Q: What does r2SCAN+rVV10 give for the (100) surface of BaCo2Ga5 (Immm) (6.1 Å film)?
A: The density of states within about 0.2 eV of the Fermi level is 0.568 states/eV per atom.

Task: estimate the r²SCAN result for the tetragonal RhPtNi₂(100) surface (I4̄m2) (7.3 Å thick layer).
Answer: density of states within about 0.2 eV of the Fermi level 1.037 states/eV per atom, spin polarisation near the Fermi level -51.12 % and largest spin moment on one atom 1.034 μB

Q: What does r²SCAN give for a (101̄0) thin film of FeCo₄Pt (thickness ≈ 10 Å, Mn substituted for the outermost Co)?
A: The density of states within about 0.2 eV of the Fermi level is 0.602 states/eV per atom, the spin polarisation near the Fermi level is -55.25 % and the largest spin moment on one atom is 3.955 μB.

Q: What does HSE06 give for the monoclinic Ti₃Ni₂Si₄(001) surface (C2/m) (13.6 Å thick layer)?
A: The density of states within about 0.2 eV of the Fermi level is 0.398 states/eV per atom.

Q: What does r²SCAN give for BaWFeP2 (I-4m2)?
A: The density of states within about 0.2 eV of the Fermi level is 0.349 states/eV per atom, the spin polarisation near the Fermi level is -26.06 % and the largest spin moment on one atom is 2.367 μB.

Task: estimate the r²SCAN result for the trigonal Hf₃C₂N(101̄0) surface (P3̄m1) (5.6 Å thick layer).
Answer: density of states within about 0.2 eV of the Fermi level 0.561 states/eV per atom

Task: estimate the HSE06 result for the orthorhombic Ba₂SrAg(010) surface (Pnma) (5.5 Å thick layer).
Answer: density of states within about 0.2 eV of the Fermi level 0.948 states/eV per atom

Task: estimate the OFR2 result for the tetragonal RhGaO₄(110) surface (I4₁md) (11.2 Å thick layer).
Answer: density of states within about 0.2 eV of the Fermi level 0.597 states/eV per atom